First-principles data

Q: What does ωB97M-V//ωB97X-D3(BJ) give for dissociative electron attachment to gas-phase ReCl4 yielding ReCl3⁻ + Cl (remark: not checked against measurements; a ground state's spin is unsure)?
A: The thermochemical threshold energy at 0 K is 0.69 eV.

Q: What does PBE0-D3(BJ)//ωB97X-D3(BJ) give for Cl⁻ formation from gaseous MoF3Cl3 by electron-induced ion-pair dissociation, leaving MoF3Cl2⁺ (remark: not checked against measurements)?
A: The thermochemical threshold energy at 0 K is 7.65 eV.

Q: What does CCSD(T)//ωB97X-D3(BJ) give for the gas-phase dissociative electron attachment e⁻ + TiF2Cl → TiFCl + F⁻ (remark: not checked against measurements)?
A: The thermochemical threshold energy at 0 K is 3.04 eV.

Task: estimate the PBE0-D3(BJ)//ωB97X-D3(BJ) result for the gas-phase ion-pair formation e⁻ + tBuNH2 → CH3C(CH2)(CH3)NH2⁺ (rearranged) + H⁻ + e⁻ (parent molecule: tert-butylamine) (remark: not checked against measurements).
Answer: thermochemical threshold energy at 0 K 8.42 eV

Task: estimate the r2SCAN-D4//ωB97X-D3(BJ) result for the gas-phase dissociative ionization e⁻ + SiOClBr → SiOBr + Cl⁺ + 2 e⁻ (remark: not checked against measurements).
Answer: thermochemical threshold energy at 0 K 17.20 eV

Q: What does r2SCAN-D4//ωB97X-D3(BJ) give for the gas-phase dissociative electron attachment e⁻ + Hmmp → mmp + H⁻ (parent molecule: 1-methoxy-2-methyl-2-propanol, mmp: 1-methoxy-2-methyl-2-propoxyl radical) (remark: not checked against measurements)?
A: The thermochemical threshold energy at 0 K is 3.53 eV.

Q: What does B2GP-PLYP-D3(BJ)//ωB97X-D3(BJ) give for the gas-phase dissociative ionization e⁻ + SnH2I2 → SnH2I + I⁺ + 2 e⁻ (remark: not checked against measurements)?
A: The thermochemical threshold energy at 0 K is 12.95 eV.

Q: What does r2SCAN-D4//ωB97X-D3(BJ) give for the gas-phase EI fragmentation pathway CoH2Cl + e⁻ → CoH2 + Cl⁺ + 2e⁻ (remark: not checked against measurements; a ground state's spin is unsure; a species has a lower, rearranged form)?
A: The thermochemical threshold energy at 0 K is 15.89 eV.

Task: estimate the CCSD(T)//ωB97X-D3(BJ) result for ion-pair production in the gas phase (e + Ni(C2H4)(CO) → CO⁺ + Ni(C2H4)⁻ + e) (remark: not checked against measurements; some of this molecule's thresholds have a large triples correction).
Answer: thermochemical threshold energy at 0 K 15.76 eV

Q: What does CCSD(T)//ωB97X-D3(BJ) give for the gas-phase ion-pair formation e⁻ + TiCl2(OH)2 → TiCl(OH)2⁺ + Cl⁻ + e⁻ (remark: not checked against measurements; some of this molecule's thresholds have a large triples correction)?
A: The thermochemical threshold energy at 0 K is 8.49 eV.

Task: estimate the ωB97M-V//ωB97X-D3(BJ) result for gas-phase dissociative attachment (e + SiCl2(PH3) → PH3 + SiCl2⁻) (remark: not checked against measurements).
Answer: thermochemical threshold energy at 0 K -0.82 eV

Task: estimate the r2SCAN-D4//ωB97X-D3(BJ) result for the gas-phase dissociative electron attachment e⁻ + CHCl2I → CHCl2 + I⁻ (remark: not checked against measurements).
Answer: thermochemical threshold energy at 0 K -1.32 eV

Task: estimate the PBE0-D3(BJ)//ωB97X-D3(BJ) result for the gas-phase dissociative ionization e⁻ + InMe(OAc) → In(OAc) + CH3⁺ + 2 e⁻ (remark: not checked against measurements).
Answer: thermochemical threshold energy at 0 K 10.74 eV

Q: What does ωB97M-V//ωB97X-D3(BJ) give for the gas-phase dissociative ionization e⁻ + Nb(NtBu)Br2 → NbBr2 + NtBu⁺ (rearranged) + 2 e⁻ (remark: not checked against measurements)?
A: The thermochemical threshold energy at 0 K is 11.30 eV.

Task: estimate the B2GP-PLYP-D3(BJ)//ωB97X-D3(BJ) result for Cl⁻ formation from gaseous CaCl2 by electron-induced ion-pair dissociation, leaving CaCl⁺ (remark: not checked against measurements).
Answer: thermochemical threshold energy at 0 K 7.34 eV

Task: estimate the PBE0-D3(BJ)//ωB97X-D3(BJ) result for the gas-phase dissociative electron attachment e⁻ + Ta(NtBu)(NH2) → Ta(NtBu)⁻ + NH2 (remark: not checked against measurements).
Answer: thermochemical threshold energy at 0 K 3.55 eV